Computed values

monoclinic SrCaMg₅Ag (Pm) was studied in PET-OMat-S (machine-learned potential) (remark: doubtful: the cell and its end members may not have kept one structure), where its SrCaAg₆–SrCaMg₆ mixing energy (Pmm2 endmembers as reference) equals -34.33 meV/atom.